First-principles data

Ti3Zr2C2N3 (C2/m), Hf_Zr, 16.7% Hf; TASK; density of states within about 0.4 eV of the Fermi level: 0.297 states/eV per atom
Ta2Al (I41/amd), neutral V_Ta (next to 4 Al and 8 Ta), 24-atom cell; r2SCAN meta-GGA; density of states within about 0.4 eV of the Fermi level: 0.542 states/eV per atom
La2GeI2 (R-3m), sheet, 3 layers; rVV10; ionization potential: 4.95 eV
Pd2CuAl (I4/mmm), (100) slab, 12.0 Å film; r2SCAN meta-GGA; mean distance to the nearest neighbour: 2.588 Å; distance between the film's outermost nuclei: 10.08 Å; shortest distance between two atoms: 2.561 Å
ZrTa5Mo6 (C2/m), neutral Ta vacancy (site 3 of 3), 24-atom cell, from the pure elements; GGA-PBEsol (remark: doubtful: it relaxed to a cell whose proportions differ from the given one's by over 8%); defect formation energy: 4.87 eV
LaMnRuP2 (I-4m2); r2SCAN meta-GGA; density of states within about 0.4 eV of the Fermi level: 0.657 states/eV per atom
Ca2CoWO6 (Fm-3m); WC; density of states within about 0.4 eV of the Fermi level: 0.366 states/eV per atom; spin polarisation near the Fermi level: -56.10 %; largest spin moment on one atom: 2.499 μB
UBi2O6 (P-3m1), Sb_Bi, 1 in 8; r2SCAN meta-GGA (remark: doubtful: it includes the strain energy of another functional's geometry); substitution energy: 0.30 eV
A15 Cr3Ir, Nb_Cr, 1 in 24; MACE-MPA-0 (machine-learned potential); substitution energy: -0.19 eV
LaYAg2 (Fm-3m), (110) slab, 5.2 Å film; DFT-LDA; density of states within about 0.2 eV of the Fermi level: 1.501 states/eV per atom
ZnIn2MnO6 (R3), Pb_In (site 1 of 2), 1 in 8; DD-r2SCANH (remark: doubtful); theoretical widest gap near the Fermi level: 1.404 eV
ordered Mg0.25Cd0.5Hg0.25Te (Amm2), neutral V_Mg, 32-atom cell; r2SCAN meta-GGA; mean outward shift of the defect site's first shell of neighbours: -0.199 Å; largest shift of a host atom: 0.239 Å
In2Se (P63/mmc), (0001) surface, 16.9 Å film; r2SCAN-L; work function: 3.35 eV
La4Ni3O8 (I4/mmm), Ru substituting for Ni (site 1 of 2), 1 in 6; OFR2; density of states within about 0.4 eV of the Fermi level: 0.246 states/eV per atom; spin polarisation near the Fermi level: -56.31 %; net spin moment of the cell: 5.876 μB; largest spin moment on one atom: 1.221 μB
ReOCl4 (I4); GGA-PBEsol; largest spin moment on one atom: 0.699 μB
trirutile-type MgBi2O6, Hf_Bi, 1 in 8; r2SCAN meta-GGA; lattice constant a: 4.846 Å; lattice constant c: 9.729 Å; change in volume per atom: -0.196 %
CaAuAs (P63mc); GGA-PBEsol; theoretical gap between filled and empty levels: 0.000 eV
MoPt (P4/mmm), (101) slab, 6.8 Å film; HSE06 hybrid DFT; density of states within about 0.2 eV of the Fermi level: 0.803 states/eV per atom
face-centered cubic nickel, (111) slab, 10.0 Å film; r2SCAN meta-GGA; work function: 4.89 eV [measured: work function = 5.24 eV (single crystal, (111) face, recommended from several methods)]
Ge9C (Cm), (010) surface, 5.8 Å film; GGA-PBEsol; density of states within about 0.2 eV of the Fermi level: 0.315 states/eV per atom
PbBi2TeSe3 (P2/m); r2SCAN+rVV10; mean distance from Te to its 3 nearest neighbours: 3.042 Å; mean distance from Se to its 3 nearest neighbours: 2.992 Å
Ti3Ir2NiInAl2 (Amm2), (010) slab, 18.7 Å film; r2SCAN meta-GGA; work function: 4.32 eV
Pd3In (Pm-3m), Li_In, 1 in 8; GGA-PBEsol; density of states within about 0.4 eV of the Fermi level: 0.791 states/eV per atom
Rh2Pd (I4/mmm), (100) slab, 5.4 Å film; HSE06 hybrid DFT; work function: 4.70 eV